{"formula": "Rb4ClBr3", "sg": "Pm-3m", "case": "+1.2% uniaxial strain along [110]", "xc": "DFT-r2SCAN", "V/N [A^3/atom]": 40}
{"formula": "Rb₂LiInF₆", "sg": "Fm-3m, no. 225", "xc": "DFT-HSE06", "V/N [A^3/atom]": 15}